## GaAl5N5Sb (P3m1, #156), +2.25% biaxial (0001) strain at constant perpendicular cell length
BEEF-vdW results
electronic density of states near the Fermi level (within about 0.4 eV): 0.102 states/eV per atom

## RhSn2 (Pnma, #62)
BEEF-vdW results
electronic density of states near the Fermi level (within about 0.4 eV): 0.482 states/eV per atom

## Au8AgSn2 (C2/m, #12)
BLYP results
electronic density of states near the Fermi level (within about 0.4 eV): 0.286 states/eV per atom

## In4Al2N5As (P3m1), on the lattice of In4Ga2N5As
DFT-r2SCAN results
electronic density of states near the Fermi level (within about 0.4 eV): 0.153 states/eV per atom

## LaNi2Ge2 (I4/mmm, #139)
rVV10 results
electronic density of states near the Fermi level (within about 0.4 eV): 0.865 states/eV per atom

## Pd2AlPb (P21/c, #14)
DFT-r2SCAN results
electronic density of states near the Fermi level (within about 0.4 eV): 0.324 states/eV per atom

## Mn3Co2Pt3Ni4 (P2/m, #10), sheared by +3.38% between the [100] and [010] axes
LDA (VWN) results
electronic density of states near the Fermi level (within about 0.4 eV): 1.321 states/eV per atom
DOS spin polarization near EF: 11.46 %
maximum site-projected spin moment: 3.036 μ_B

## Fe3B (I-42m), +3% biaxial strain in the (001) plane
OFR2 results
electronic density of states near the Fermi level (within about 0.4 eV): 0.727 states/eV per atom
DOS spin polarization near EF: -11.21 %
maximum site-projected spin moment: 2.149 μ_B

## Mg2Ga (P-62c, #190)
mBEEF results
electronic density of states near the Fermi level (within about 0.4 eV): 0.350 states/eV per atom

## Nb8Ta3AlMo4 (Pm-3m, #221)
BEEF-vdW results
electronic density of states near the Fermi level (within about 0.4 eV): 0.952 states/eV per atom

## Ti5Ni6Al (Immm, #71)
DFT-PBEsol results
electronic density of states near the Fermi level (within about 0.4 eV): 1.141 states/eV per atom

## InB2N2P (P3m1, #156)
DFT (LDA) results
electronic density of states near the Fermi level (within about 0.4 eV): 0.049 states/eV per atom

## Ge9C7 (P3m1, #156)
TM results
electronic density of states near the Fermi level (within about 0.4 eV): 0.242 states/eV per atom

## Ir12Co2Ni (I4/m, #87)
MS0 results
electronic density of states near the Fermi level (within about 0.4 eV): 0.884 states/eV per atom
DOS spin polarization near EF: 0.92 %
maximum site-projected spin moment: 1.971 μ_B

## LuPdAl (Pnma, #62)
BEEF-vdW results
electronic density of states near the Fermi level (within about 0.4 eV): 0.466 states/eV per atom

## GeTe2 (Pa-3)
DFT-r2SCAN results
remark: doubtful
electronic density of states near the Fermi level (within about 0.4 eV): 0.437 states/eV per atom